compound	space group	theory	remark	highest optical phonon frequency at Γ [1/cm]
BaInSb	P3m1	DFT-PBEsol	without LO-TO splitting	133